Calculated properties

Within LAK on r2SCAN geometries, an O atom (bonded to 2 In, 1 Ga and 1 Zn; to 1 In, 1 Ga and 1 Zn without the defect; 2.62 Å from the defect) at interstitial H (charge -1; as H on metal; nearest metals Ga at 1.5 Å, Ga at 2.8 Å, Zn at 3.0 Å, Ga at 3.1 Å and Zn at 3.7 Å) in a-InGaZnO4 at a low density of 5.24 g/cm³ (remark: such values missed their lab check; a learned potential made the glass; usually not the lowest form at this charge) is found to have an oxygen-17 quadrupolar coupling C_Q of 0.83 MHz.

Within LAK on r2SCAN geometries, an O atom (neighbours Ga at 1.92 Å (which has 6 O), In at 2.01 Å (5 O), In at 2.28 Å (6 O); 2.87 Å from the defect) at an O vacancy holding one H (charge +1; as H on metal; the missing O was bonded to 1 In, 1 Ga and 2 Zn; nearest metals Zn at 1.9 Å, Zn at 1.9 Å, In at 2.3 Å, Ga at 2.9 Å and Ga at 3.6 Å) in non-crystalline In–Ga–Zn oxide with [In]:[Ga]:[Zn] = 1:1:2 (remark: such values missed their lab check; a learned potential made the glass) is found to have an oxygen-17 quadrupolar coupling C_Q of -4.69 MHz and a ηQ of 0.86.

Within LAK on r2SCAN geometries, an O atom (bonded to 2 In and 1 Zn at 1.94 to 2.14 Å) in non-crystalline In–Ga–Zn oxide with [In]:[Ga]:[Zn] = 2:1:1 (defect-free, melt-quenched sample 4) (remark: such values missed their lab check; a learned potential made the glass) is found to have an oxygen-17 quadrupolar coupling C_Q of 4.94 MHz.

An O atom (bonded to 4 Zn at 1.93 to 2.02 Å) (the lower in coupling of 2 such) in amorphous Ga-Zn-O with Ga:Zn = 1:5 (defect-free, melt-quenched sample 2) was studied in LAK on r2SCAN geometries (remark: such values missed their lab check; a learned potential made the glass; the sign means little, as η is near 1), where its oxygen-17 quadrupolar coupling C_Q equals -1.74 MHz.

Within HSE06 on r2SCAN geometries, an O atom (bonded to 1 In, 1 Ga and 2 Zn; 3.48 Å from the defect) at interstitial H (charge +1; as a hydroxyl; nearest metals In at 2.5 Å, In at 2.7 Å, Zn at 2.8 Å, In at 2.9 Å and In at 3.0 Å) in non-crystalline In–Ga–Zn oxide with [In]:[Ga]:[Zn] = 5:1:3 (remark: such values missed their lab check; a learned potential made the glass; the sign means little, as η is near 1) is found to have an oxygen-17 quadrupolar coupling C_Q of 2.17 MHz.

Within HSE06 on r2SCAN geometries, an O atom (bonded to 2 In and 2 Zn at 2.07 to 2.17 Å) in amorphous In-Zn oxide (In:Zn = 1:2) (defect-free, quenched sample 1) (remark: such values missed their lab check; a learned potential made the glass) is found to have an oxygen-17 quadrupolar coupling C_Q of 1.87 MHz.

Within LAK on r2SCAN geometries, an O atom (bonded to 3 Ga; to 4 Ga without the defect; 2.13 Å from the defect) at an O vacancy holding one H (charge +1; as H on metal; the missing O was bonded to 3 Ga; nearest metals Ga at 1.9 Å, Ga at 2.2 Å, Ga at 2.3 Å, Ga at 3.3 Å and Ga at 3.7 Å) in amorphous Ga2O3 (remark: such values missed their lab check; a learned potential made the glass) is found to have an oxygen-17 quadrupolar coupling C_Q of 5.46 MHz.

Within LAK on r2SCAN geometries, an O atom (bonded to 1 In and 3 Ga at 1.88 to 2.15 Å) in amorphous In-Ga oxide (In:Ga = 1:1) (defect-free, quenched sample 1) (remark: such values missed their lab check; a learned potential made the glass) is found to have an oxygen-17 quadrupolar coupling C_Q of -2.47 MHz.

Within r2SCAN, an O atom (bonded to 4 In; 3.93 Å from the defect) at an O vacancy holding one H (charge +1; as H on metal; the missing O was bonded to 3 In; nearest metals In at 2.0 Å, In at 2.1 Å, In at 2.2 Å, In at 3.2 Å and Ga at 3.6 Å) in non-crystalline In–Ga–Zn oxide with [In]:[Ga]:[Zn] = 3:1:1 (remark: such values missed their lab check; a learned potential made the glass) is found to have an oxygen-17 quadrupolar coupling C_Q of 2.64 MHz and a ηQ of 0.24.

Within HSE06 on r2SCAN geometries, an O atom (bonded to 1 In and 3 Zn; 3.03 Å from the defect) at an O vacancy holding one H (charge -1; as H on metal; the missing O was bonded to 3 In; nearest metals In at 2.1 Å, In at 2.1 Å, In at 2.3 Å, In at 3.5 Å and Zn at 3.5 Å) in amorphous In-Zn-O with In:Zn = 1:5 (remark: such values missed their lab check; a learned potential made the glass; it may ionize in a larger cell; metals trap two of the electrons, and in HSE06 such forms are almost never as stable as charge +1; the sign means little, as η is near 1) is found to have an oxygen-17 quadrupolar coupling C_Q of 1.42 MHz.

Within HSE06 on r2SCAN geometries, an O atom (bonded to 3 Ga at 1.86 to 1.93 Å) (the lower in coupling of 2 such) in amorphous In-Ga oxide (In:Ga = 1:5) (defect-free, quenched sample 1) (remark: such values missed their lab check; a learned potential made the glass) is found to have an oxygen-17 quadrupolar coupling C_Q of 5.73 MHz.